Q: What does DFT-PBE give for the (100) surface of Cu3In2AlO6 (space group C2/m) (21.4 Å film)?
A: The electron affinity (EA) is 5.48 eV.

Q: What does r2SCAN+D3(BJ)-ATM give for a neutral missing In atom (site 3 of 3) in monoclinic Al2Ga3In3N8 (space group Cm, #8) (32-atom cell, from the pure elements) (remark: doubtful: it includes the strain energy of another functional's geometry)?
A: The E_form is 5.92 eV.